Calculated properties

* clean W(110) surface, band of the C-O stretch of O bonded to C and W (mixed with the umbrella of CH3 bonded to C; the lower in wavenumber of 2 such; 2 modes per cell) at the reacting site after the step Ru(dmbd)(CO)3 → Ru(dmbd)(CO)2* + CO* (dmbd = 2,3-dimethylbutadiene), slab model with a cell area of 1.1 nm²: rev-vdW-DF2 (remark: such values missed their lab check in r2SCAN+rVV10; the product may have lower forms) harmonic vibrational frequency (intensity-weighted average) 1350 cm-1
* fluorinated (110) surface of rutile TiO2 carrying 5.2 F/nm² in terminal positions and 5.2 F/nm² in bridging positions, etch step *TiF + *O + HF(g) + H2O(g) → *TiF-F + *O-H + H2O(g) (HF splitting its H-F bond over TiF and O, with H2O as the proton's relay), in-plane supercell area: 1.15 nm2: rev-vdW-DF2//r²SCAN+rVV10 (remark: not checked against measurements; sensitive to the slab's thickness; the surface is metastable, as it has a lower form) total binding energy of the two co-adsorbed molecules before reaction (negative if bound) -0.72 eV, reaction energy from the separated reactants to the separated products 0.73 eV
* an N dangling bond (backed by three Ga) near the interface of SiO2 on the polar faces of Al0.25Ga0.75N, 0.9 Å into the Al0.25Ga0.75N from interface 2, the N face, (000-1), of Al0.25Ga0.75N against SiO2, total charge 0, reaction: N-H → bare N + H on a nearby anion: HISS (remark: one path at one site in one model; not checked against measurements) forward barrier height 1.31 eV, activation energy for the reverse reaction, E_a,r 0.48 eV, energy of reaction (final minus initial state) 0.83 eV
* α-quartz SiO2 (space group P3221), Al on Si's site next to interstitial H, in its lowest form at each charge: HSEsol (remark: not checked against measurements) Ω_rel for q = +1 with E_F at the valence-band maximum 12.3 Å3, relaxation volume at charge +1, Fermi level at the bottom of the conduction band 28.9 Å3
* a shorted capacitor of wurtzite Al0.67Sc0.33N (0001) between Mo(110) electrodes, 8 cation planes thick, ordered alloy with zigzag chains of the rarer cation, bcc Mo strained to fit the film, single domain, with Si in place of all the outermost cations at its top interface, polarized away from the top interface, at the interface that the polarization points toward: r²SCAN+rVV10 (remark: not checked against measurements; an interface reacted) areal density of N(film)–Mo(electrode) contacts 1.2 per nm², shortest distance from a film nitrogen atom to an electrode molybdenum atom 2.63 Å, avg. contact length, film N to electrode Mo 2.63 Å, areal density of Al(film)–Mo(electrode) contacts 19.3 per nm², shortest distance from a film aluminum atom to an electrode molybdenum atom 2.75 Å, avg. contact length, film Al to electrode Mo 3.01 Å
* alpha-Al2O3 (space group R-3c), Co on Al's site, charge -2, spin 1, about C3 symmetry, nucleus: Al with 6 O at 1.80 to 2.08 Å, 2.72 Å from the atom with the most spin, mean of 3 alike: hybrid DFT (HSE06) (remark: the isotropic part lacks core polarization) ²⁷Al isotropic hyperfine coupling constant -0.96 MHz, b(²⁷Al) = (A_∥ − A_iso)/2 0.92 MHz
* amorphous In-Ga-Zn oxide (In:Ga:Zn = 3:1:1), O atom (bonded to 2 In and 1 Zn at 2.00 to 2.12 Å), defect-free, quenched sample 7: r²SCAN with semicore states (remark: such values missed their lab check; a learned potential made the glass) ¹⁷O QCC (C_Q) 5.41 MHz
* the reaction CN* → C* + N* on Sc/Si-terminated ScSi(010) (axes c < a < b): RPBE//rev-vdW-DF2 (remark: not checked against measurements) reaction energy with each species adsorbed separately 1.39 eV
* Si, Pt_Si-Li_i associate, total magnetic moment 1 μB for q = 0 and 2 μB for q = -1: DFT (r2SCAN) (remark: the spin is unsure; the carrier changes its orbital on the way; such barriers missed their lab check, and real ones can be far lower) classical electron trapping barrier from configuration-coordinate potential energy curves, defect charge 0 before capture 0.00 eV, Marcus barrier height for electron trapping at the defect with charge 0 0.00 eV, E_b (Marcus), hole capture, q = -1 1.13 eV
* vacuum-separated Hf0.5Zr0.5O2 (001) slab containing 6 cation layers and constructed from the monoclinic structure (space group P21/c), Hf and Zr in alternate planes, 2×1 cell, bare, doped with 2 Sm for Hf and 1 O vacancy per 53 Å² cell, dopants in the outermost cation layer at the face with the lower vacuum level before doping: r²SCAN+rVV10 (remark: not checked against measurements; the k-mesh can miss a band edge; 4f levels left out) IE on the side of the slab with the higher vacuum level before doping 8.10 eV, ionisation energy at the face with the lower vacuum level before doping 6.18 eV, electron affinity at the face with the higher vacuum level before doping 4.00 eV, EA of the face with the lower vacuum level before doping 2.08 eV, calculated band gap E_g (counting any surface states) 4.10 eV
* wurtzite AlN (space group P63mc), Hf on Al's site next to interstitial N, charge 0, atom: Hf with 6 N at 2.03 to 2.86 Å, part of the defect: HSE06 ΔSCF on r²SCAN geometries (remark: such values missed their lab check, which had only other elements; the frozen core may make Hf's shifts 10 to 20% too large) Hf 4f XPS chemical shift vs. Hf on the Al site (q = +1) -1.19 eV
* CH3CH2O adsorbed on Ir(111) precovered with 2.9 PF3 per nm², 1.03 nm² cell: r²SCAN+rVV10//rev-vdW-DF2 (remark: the same calculation in rev-vdW-DF2 missed its lab check on clean surfaces) ΔE_form with CH4, H2O and H2 gases as the energy reference 1.55 eV, adsorption energy penalty vs. the clean surface (positive = weaker binding) 0.07 eV
* reaction SiH3N(CH3)2* → N(CH3)2* + SiH3* on Si-terminated PtSi(011) (axes b < a < c) precovered with 3.8 N(CH3)2 per nm², periodic surface cell of 1.58 square nanometres: optB88-vdW//rev-vdW-DF2 (remark: the same calculation in rev-vdW-DF2 missed its lab check on clean surfaces' barriers; any barrier to entering the layer is left out) transition-state energy relative to the gas-phase reactant 0.00 eV
* gas-phase conversion of ReF6 to ReClF5 via protonolysis by HCl with release of HF: PBE0-D3(BJ)//ωB97X-D3(BJ) (remark: the same calculation in ωB97M-V missed its lab check on transition metals' reaction enthalpies; strong spin-orbit coupling is left out) molar reaction enthalpy Δ_rH at T = 298 K 3.0 kJ mol⁻¹
* bare Ge(100) slab with p(2×2) dimer buckling, C atom (in C4H10N; bonded to 2 H, N and C; one of 2 alike) of the adsorbed product of the step SiH2(NEt2)2 → SiH2(NEt2)* + NEt2*, at a coverage of 0.78/nm²: r²SCAN ΔSCF on r²SCAN+rVV10 geometries (remark: not checked against measurements; the product may have lower forms) C 1s binding energy shift relative to the C bonded to 2 H, N and C in SiH2(NEt2)2 vapor -0.99 eV, initial-state part of the C 1s shift (relative to C bonded to 2 H, N and C in gaseous SiH2(NEt2)2) 0.67 eV, final-state (screening) part of the C 1s shift (relative to C bonded to 2 H, N and C in gaseous SiH2(NEt2)2) -1.66 eV
* amorphous phase of In-Ga-Zn-O with 2:3:1 cation stoichiometry, Ga atom (bonded to 4 O at 1.81 to 1.89 Å), quenched structure 3, no defects: r²SCAN with semicore states (remark: such values missed their lab check; a learned potential made the glass) ⁷¹Ga C_Q -17.9 MHz
* amorphous phase of In-Ga-Zn-O with 1:2:1 cation stoichiometry, O atom (neighbours Ga at 1.88 Å (which has 4 O), Ga at 1.94 Å (5 O), Ga at 1.96 Å (4 O); 3.22 Å from the defect) at an O vacancy holding one H (charge +1; as H on metal; the missing O was bonded to 1 In and 2 Ga; nearest metals Ga at 1.8 Å, Ga at 2.2 Å, In at 3.3 Å, In at 3.4 Å and Ga at 3.5 Å): HSE06 ΔSCF on r²SCAN geometries (remark: not checked against measurements; a learned potential made the glass; without the cell's charged background, about 0.2 eV higher per unit of positive charge) O 1s core-level binding energy shift relative to the O average in the defect-free film 0.81 eV
* reaction Zr(CH3O)(MeCp)* → Zr(CH3O)* + (MeCp)* on Al-terminated D023-ZrAl3(110): rev-vdW-DF2 (remark: this method puts whole depositions too far uphill) reaction energy with each species adsorbed separately 1.40 eV
* reaction TaCl5* → TaCl4* + Cl* on Al-terminated Al3Ta(110) precovered with 7.2 Cl per nm², periodic surface cell of 1.4 square nanometres: RPBE//rev-vdW-DF2 (remark: the barrier may be far too high, as the path may not begin at the reactant's lowest pose; the surface itself rearranges; counts from the reactant's rearranged layer; may include a further rebuilding of the surface; DFT didn't follow the whole path) transition-state energy relative to the gas-phase reactant 2.58 eV
* amorphous SiO_x (x = 1.75) in a supercell of composition Si40O70, reaction Si-Si + HCl → Si-Cl + H-Si of one molecule with one Si-Si bond, at one representative 2.29 Å bond, attacked Si coordinated to 3 O and 1 Si, leaving Si coordinated to 3 O and 1 Si at 108°, 109° and 111° to that bond: r²SCAN on r²SCAN+rVV10 geometries (remark: not checked against measurements; the glass is a bond-switching model) energy of the molecular precursor state relative to the gas-phase molecule plus the empty glass -0.19 eV
* clean wurtzite ZnO(10-10), Cl atom (in Cl3Si; bonded to Si, and to Zn of the surface; Cl-Si 2.10 Å, Cl-surface Zn 2.56 Å) of the adsorbed product of the step Si2Cl6 → SiCl3* + SiCl3* (SiCl3 = trichlorosilyl), at a coverage of 0.75/nm²: r²SCAN+rVV10 (remark: the product may have lower forms) vertical position with respect to the top non-H surface atom prior to adsorption 2.0 Å
* α-quartz GeO2, Pd_i defect, dopant-favourable growth limit, μ_Pd − μ_Pd(elemental) = 0 eV: r²SCAN with HSE06 band edges (remark: a lower state may be missing; an unsure finite-size correction; not checked against measurements) formation energy at the VBM for charge state +4 -3.45 eV, formation energy at the VBM for charge state +3 -3.82 eV, formation energy at the VBM for charge state +2 -2.75 eV
* ligand redistribution Pt(CH3)2(CO)2(g) + SiCl(CH3)3(g) → Pt(CH3)Cl(CO)2(g) + Si(CH3)4(g): PBE0-D3(BJ)//ωB97X-D3(BJ) (remark: not checked against measurements) molar reaction enthalpy Δ_rH at T = 298 K 12.3 kJ mol⁻¹
* NbAl3 (space group I4/mmm, tetragonal), Mn impurity, element-rich limits at μ_i = μ_i(pure element) or where a vacancy formation energy reaches zero, other compounds neglected: optB86b-vdW on r²SCAN geometries (remark: the same calculation in r2SCAN missed its lab check) activation energy for Al-vacancy-mediated diffusion at equilibrium under Nb-rich conditions, referenced to the most stable site 2.87 eV, equilibrium activation energy Q for diffusion via Al vacancies in the Al-rich limit, measured from its lowest-energy site 4.96 eV
* reaction Co(iPr-amd)2* → Co(CH3CH(CH2)NC(CH3)NCH(CH3)CH3)(iPr-amd)* + H* on Co/Si-terminated CoSi(100) precovered with 14.1 Si per nm², 1.56 nm² cell, iPr-amd: N,N'-diisopropylacetamidinate: optB88-vdW//rev-vdW-DF2 (remark: the same calculation in rev-vdW-DF2 missed its lab check on clean surfaces' barriers; the surface itself rearranges; DFT didn't follow the whole path) activation energy (E_a) relative to the adsorbed reactant state 2.15 eV, transition-state energy relative to the gas-phase reactant -0.41 eV
* ZnTe (space group F-43m, cubic), under uniaxial tension along [110], all other stress components relaxed: RPBE (remark: not checked against measurements) engineering tensile strain at peak stress 25 %
* an O vacancy in amorphous In-Hf-Zn oxide (In:Hf:Zn = 3:1:2), mean over sites: HSE06 + transition-state theory with r²SCAN prefactors (remark: a learned potential made the glass; not checked against measurements) common logarithm of the vacancy jump frequency in s⁻¹ over the lowest barrier, charge state +2, at 100 °C 5.5
* CH3CH(CH3)NCHCNCH(CH3)CH3 adsorbed on CoSi2(110) exposing both Co and Si atoms: optB88-vdW//rev-vdW-DF2 (remark: the same calculation in rev-vdW-DF2 missed its lab check) ΔE_form with CH4, NH3 and H2 gases as the energy reference 5.54 eV
* interstitial H near the interface of nitrided SiO2 on Si0.75Ge0.25(110) strained to Si, 9.5 Å into the Si0.75Ge0.25 from interface 1, bonded to 2 Si at charge +1, bonded to 1 Si at charge -1: hybrid DFT (HSE06) (remark: one site in one model; this method missed its lab check; includes rebonding) total mass-weighted displacement, +1/-1 5.9 amu^½ Å
* a-InZnO (In:Zn = 2:1), O atom (neighbours Zn at 1.90 Å (which has 4 O), Zn at 1.93 Å (4 O), Zn at 1.97 Å (3 O), Zn at 1.98 Å (4 O); 2.95 Å from the defect) at interstitial H (charge -1; as H on metal; nearest metals Zn at 1.6 Å, Zn at 1.8 Å, Zn at 2.9 Å, In at 2.9 Å and In at 3.1 Å): LAK ΔSCF on r²SCAN geometries (remark: not checked against measurements; a learned potential made the glass; usually not the lowest form at this charge; without the cell's charged background, about 0.2 eV higher per unit of positive charge) O 1s core-level binding energy shift relative to the O average in the defect-free film 0.39 eV
* MoP (space group P-6m2), interstitial C, another low site, C next to 1 P and 3 Mo, host P displaced off the lattice sites, 0.95 Å from the nearest ideal P site: DFT (r2SCAN) shortest C-P interatomic distance 1.65 Å, shortest C-Mo interatomic distance 2.04 Å
* MgO, Rh_Mg defect, total magnetic moment 1 μB for q = 0 and 2 μB for q = -1: DD-r²SCAN (remark: such values missed their lab check) E_rel (q = 0, from the q = -1 geometry) 1.61 eV, Huang–Rhys factor in charge state 0, starting from the geometry of charge state -1 23, accepting-mode phonon energy ħΩ for charge state 0, along the 0/-1 configuration coordinate 65 meV, E_rel (q = -1, from the q = 0 geometry) 1.75 eV, Huang–Rhys factor in charge state -1, starting from the geometry of charge state 0 25, accepting-mode phonon energy ħΩ for charge state -1, along the 0/-1 configuration coordinate 65 meV